rev-vdW-DF2 predicts that Al(acac)Cl adsorbed on Al/Ni-terminated NiAl(110) (acac: acetylacetonate) has a closest Al(ads)–Ni(surf) contact of 2.32 angstrom, a shortest Al-Al bond length at the adsorbate/surface interface of 3.09 angstrom, a d_max(C-C) within the adsorbate of 1.49 angstrom, an aluminum–oxygen bond length in the adsorbate of 1.83 angstrom, a max. C-O bond length (adsorbate) of 1.30 angstrom and an aluminum–chlorine bond length in the adsorbate of 2.20 angstrom.